At the DFT (LDA) level, a nanosheet of SnZrTe4 (space group P2/m) (layer count 2) shows a work function φ of 5.46 eV.